## WMoSe₄ [P6̄m2, no. 187], neutral molybdenum-site vacancy (V_Mo), (0001) biaxial strain ε = +0.75%, 24-atom cell, relative to the pure elements
optB88-vdW results
remark: doubtful: it includes the strain energy of another functional's geometry
formation energy: 4.8 eV

## alpha-NbPd₃ (100) surface, 5.9 Å slab
r2SCAN results
remark: doubtful: it includes the strain energy of another functional's geometry
surface energy: 2.3 J/m²

## Janus SnSSe
PBE+D3(BJ) results
formation energy: -0.4 eV per atom

## Hf₅Al₂C₃ [R3̄m, no. 166], niobium at the hafnium position (Nb_Hf) (site 3 of 3), with 6.67% niobium
PBEsol results
lattice constant a: 3.245 Å
lattice constant c: 50.54 Å
mean distance from the doped site to its 3 nearest neighbours: 2.192 Å
change in volume per atom: -0.910 %

## CdCl₂ [R3̄m, no. 166], two-dimensional (2D) nanosheet, N = 2 layers
PBE+D3(BJ) results
cleavage energy: 0.2 J/m²

## alpha-Li₃N, nickel at the lithium position (Ni_Li) (6-fold site), 1 in every 24 substituted
LDA results
computed gap between filled and empty levels: 0.000 eV

## CdZnSe2 [Cm], (010) surface, 6.2 Å film
LDA results
electron affinity: 3.9 eV

## HfZr₃O₈ [P4̄2m, no. 111]
PBEsol results
lattice constant a: 5.061 Å
lattice constant c: 5.165 Å